Crystal, Space group, Case, Functional, Result
B4 Ba1 Hf2 O12 Pb1, R-3c, -, hybrid DFT (HSE06), calculated minimum direct band gap 5.72 eV; calculated E_g^SOC 5.09 eV
Se3 Sr1, P-421m, temperature: 300, Boltzmann equation in the hybrid HSE06, "direction-averaged lattice thermal conductivity κ_lat at 300 K from the HSE06 phonon BTE 0.81 W/(m K); min. principal κ_L (300 K, BTE, HSE06) 0.79 W/(m K); lattice thermal conductivity anisotropy ratio κ_max/κ_min at 300 K (BTE, HSE06) 1.04; average phonon linewidth-to-frequency ratio at 300 K from the Boltzmann transport equation with HSE06 4.48 %; coherence fraction κ_C/κ_L at 300 K (HSE06, BTE) 15.63 %"
As1 Li1 O7 P2, C2, -, DFT (r2SCAN), volume 11 Å^3/atom
BaCuZn2, R-3m, -, DFT-PBEsol, bulk modulus K 48 GPa
wurtzite BAs, P63mc, (10-13) surface, DFT (r2SCAN), γ_surf 1.6 J/m²
As3 Cs3 In2, C2/m, -, r2SCAN+rVV10, bulk modulus K 18 GPa
Ge3 Mg1 P2, I-4m2, -, DFT (r2SCAN), modulus of elasticity in shear 39 GPa; E-modulus 100 GPa
N6 Ta4 Zr1, P6322, (10-12) facet, DFT (r2SCAN), γ_surf 2.2 J/m²